compound & symmetry & system & method & remark & reciprocal of the direction-averaged inverse hole effective mass [m0] \\
\hline
SiSe2 & P-3m1 & - & LDA (VWN) & - & 0.355 \\
C$_6$H$_{18}$SSi$_2$ & #15 & at 4 GPa & rVV10 & doubtful & 3.277 \\